PW6B95-D3(BJ)//ωB97X-D3(BJ) run on gaseous MoH2(EtCp)(HCOO) finished: energy of the triplet relative to the singlet = 12.1 kJ/mol
ωB97M-V//ωB97X-D3(BJ) run on gaseous Pt(NH2)2F4 (remark: spin-contaminated; a species has a lower, rearranged form) finished: energy of the triplet relative to the singlet = 4.4 kJ/mol